1. MgMn₂O₄ (magnesium manganite) in I4₁/amd: r2SCAN, for its lowest face surface energy 0.92 J/m², ionisation energy of the face 4.85 eV
2. In₂TiO₅ (indium titanate) in Pnma, (013) facet: r2SCAN meta-GGA surface energy 1.1 J/m2
3. Mo1 Zn5 in Immm, (103) facet: r2SCAN meta-GGA surface energy 1.5 J/m2
4. orthorhombic perovskite potassium niobium oxide: r2SCAN meta-GGA energy of the cheapest swap of two unlike atoms 5.57 eV
5. Li1 Nb5 Ru6 in Immm: r2SCAN meta-GGA volume 15 Å³/atom
6. F11 N5 Sb2 in C2/c: G0W0 with spin-orbit coupling calculated band gap 8.6 eV
7. In7 Pt2 Zr1 in I4/mmm, (118) facet: r2SCAN meta-GGA surface energy 0.9 J/m2
8. Cr1 S8 Ti4 in C2/m: r2SCAN meta-GGA bulk modulus 60 GPa